Simulation summary

Glide on (10-10) with slip vector 1/3[-12-10] in aluminium nitride (P63mc) (narrowly spaced planes, interplanar spacing 0.90 Å) was studied in HSE06 on r²SCAN geometries (remark: not checked against measurements), where its unstable stacking fault energy (relaxed only along the normal) equals 4291 mJ/m². Within LDA on r²SCAN geometries, slip by 1/3[-1100] on (0001) in SiC (P63mc) (4H polytype, in the glide set, under 3% compressive strain along the plane's normal, counting the work against that constant stress) (remark: not checked against measurements) is found to have a unstable stacking fault energy (relaxed only along the normal) of 3339 mJ/m² and a fault energy after the whole slip (relaxed only along the normal) of 25.3 mJ/m². Within RPBE on r²SCAN geometries, slip by 1/2[1-11] on (110) in MoSi2 (I4/mmm) (between atomic planes 2.28 Å apart, under 2% compressive biaxial strain in the plane) (remark: not checked against measurements) is found to have a unstable stacking fault energy (also relaxed sideways) of 2034 mJ/m². Within r²SCAN, glide on (110) with slip vector 1/2[1-11] in tungsten silicide (I4/mmm) (slip between atomic layers 2.20 Å apart, 3% compression along the plane normal, energies as enthalpies at fixed normal stress) (remark: not checked against measurements) is found to have a unstable stacking fault energy (also relaxed sideways) of 2395 mJ/m² and a fraction of the slip at the energy's maximum (also relaxed sideways) of 0.73. Glide on (10-11) with slip vector 1/3[-12-10] in scandium (P63/mmc) was studied in r²SCAN (remark: not checked against measurements), where its unstable stacking fault energy (also relaxed sideways) equals 529 mJ/m² and its fraction of the slip at the energy's maximum (also relaxed sideways) equals 0.5. Within HSE06 on r²SCAN geometries, glide on (111) with slip vector 1/2[1-10] in carbon (Fd-3m) (glide-set plane) (remark: not checked against measurements) is found to have a unstable stacking fault energy (also relaxed sideways) of 6283 mJ/m². Glide on (0001) with slip vector 1/3[2-1-10] in ruthenium metal (P63/mmc) was studied in LDA on r²SCAN geometries (remark: not checked against measurements), where its unstable stacking fault energy (also relaxed sideways) equals 1070 mJ/m². Glide on (0001) with slip vector 1/3[2-1-10] in beryllium (P63/mmc) was studied in r²SCAN (remark: not checked against measurements), where its unstable stacking fault energy (also relaxed sideways) equals 857 mJ/m² and its fraction of the slip at the energy's maximum (also relaxed sideways) equals 0.3. Slip by 1/2[1-10] on (110) in CoSi2 (Fm-3m) (between atomic planes 1.88 Å apart) was studied in PBEsol on r²SCAN geometries (remark: not checked against measurements), where its unstable stacking fault energy (relaxed only along the normal) equals 1800 mJ/m². Within r²SCAN, glide on (111) with slip vector 1/6[11-2] in indium(III) antimonide (F-43m) (glide-set plane) (remark: not checked against measurements) is found to have a unstable stacking fault energy (relaxed only along the normal) of 912 mJ/m², a fraction of the slip at the energy's maximum (relaxed only along the normal) of 0.5, a greatest restoring stress (relaxed only along the normal) of 11.20 GPa and a fault energy after the whole slip (relaxed only along the normal) of 35.1 mJ/m². Glide on (110) with slip vector 1/2[1-11] in molybdenum (Im-3m) (2% biaxial tensile strain in the plane) was studied in r²SCAN (remark: not checked against measurements), where its unstable stacking fault energy (relaxed only along the normal) equals 1576 mJ/m², its fraction of the slip at the energy's maximum (relaxed only along the normal) equals 0.5 and its greatest restoring stress (relaxed only along the normal) equals 19.45 GPa. Glide on (111) with slip vector 1/6[11-2] in Cu3Au (Pm-3m) (interplanar spacing at the slip plane 2.12 Å, 2% biaxial tensile strain in the slip plane) was studied in PBEsol on r²SCAN geometries (remark: not checked against measurements), where its unstable stacking fault energy (relaxed only along the normal) equals 228 mJ/m² and its fault energy after the whole slip (relaxed only along the normal) equals 186 mJ/m². Within LDA on r²SCAN geometries, glide by [0001] on the (01-10) slip plane of tantalum disilicide (P6222) (glide plane in the 0.66 Å interlayer gap) (remark: not checked against measurements) is found to have a unstable stacking fault energy (relaxed only along the normal) of 3253 mJ/m². Within HSE06 on r²SCAN geometries, glide on (111) with slip vector 1/2[1-10] in zinc telluride (F-43m) (glide-set plane) (remark: not checked against measurements) is found to have a unstable stacking fault energy (relaxed only along the normal) of 2023 mJ/m². Within r²SCAN, glide on (110) with slip vector 1/2[1-11] in cobalt monoaluminide (Pm-3m) (2% biaxial compressive strain in the plane) (remark: not checked against measurements) is found to have a unstable stacking fault energy (relaxed only along the normal) of 1647 mJ/m², a fraction of the slip at the energy's maximum (relaxed only along the normal) of 0.6, a greatest restoring stress (relaxed only along the normal) of 19.34 GPa and a fault energy after the whole slip (relaxed only along the normal) of 1432 mJ/m². Glide on (001) with slip vector 1/2[1-10] in titanium disilicide (Fddd) (slip between adjacent atomic layers 2.13 Å apart, cell setting with b < a < c) was studied in PBEsol on r²SCAN geometries (remark: not checked against measurements), where its unstable stacking fault energy (relaxed only along the normal) equals 1456 mJ/m². Glide on (001) with slip vector 1/2[110] in beryllium telluride (F-43m) (glide plane in the 1.42 Å interlayer gap) was studied in LDA on r²SCAN geometries (remark: not checked against measurements), where its unstable stacking fault energy (relaxed only along the normal) equals 2221 mJ/m². Glide on (111) with slip vector 1/6[11-2] in aluminium antimonide (F-43m) (glide-set plane neighbouring an intrinsic fault, as for twin growth) was studied in r²SCAN (remark: not checked against measurements), where its unstable stacking fault energy (relaxed only along the normal, relative to the perfect crystal) equals 1143 mJ/m², its fraction of the slip at the energy's maximum (relaxed only along the normal) equals 0.5, its greatest restoring stress (relaxed only along the normal) equals 14.65 GPa and its fault energy after the whole slip (relaxed only along the normal, relative to the perfect crystal) equals 28.4 mJ/m². Within PBEsol on r²SCAN geometries, glide on (111) with slip vector 1/2[1-10] in boron nitride (F-43m) (shuffle set, 2% biaxial tensile strain in the slip plane) (remark: not checked against measurements) is found to have a unstable stacking fault energy (relaxed only along the normal) of 7107 mJ/m². Slip by 1/3[-12-10] on (10-10) in GaP (P63mc) (between atomic planes 2.22 Å apart) was studied in r²SCAN (remark: not checked against measurements), where its unstable stacking fault energy (relaxed only along the normal) equals 1536 mJ/m², its fraction of the slip at the energy's maximum (relaxed only along the normal) equals 0.5 and its greatest restoring stress (relaxed only along the normal) equals 13.52 GPa. Glide on (0001) with slip vector 1/3[1-100] in rhenium (P63/mmc) (2% biaxial compressive strain in the plane) was studied in LDA on r²SCAN geometries (remark: not checked against measurements), where its unstable stacking fault energy (relaxed only along the normal) equals 810 mJ/m² and its fault energy after the whole slip (relaxed only along the normal) equals 232 mJ/m². Glide on (111) with slip vector 1/6[11-2] in zinc(II) selenide (F-43m) (glide-set plane, n-type with a carrier density of 2×10²⁰ cm^-3) was studied in LDA on r²SCAN geometries (remark: not checked against measurements), where its unstable stacking fault energy (relaxed only along the normal) equals 818 mJ/m² and its fault energy after the whole slip (relaxed only along the normal) equals 25.0 mJ/m². Within r²SCAN, glide on (0001) with slip vector 1/3[2-1-10] in zinc(II) oxide (P63mc) (shuffle set) (remark: not checked against measurements) is found to have a unstable stacking fault energy (also relaxed sideways) of 1082 mJ/m² and a fraction of the slip at the energy's maximum (also relaxed sideways) of 0.5. Within PBEsol on r²SCAN geometries, slip by 1/2[110] on (001) in ZrN (Fm-3m) (remark: not checked against measurements) is found to have a unstable stacking fault energy (relaxed only along the normal) of 2612 mJ/m².